BaRh2Sn (P63/mmc) was studied in HSE06, where its density of states within about 0.2 eV of the Fermi level equals 0.442 states/eV per atom.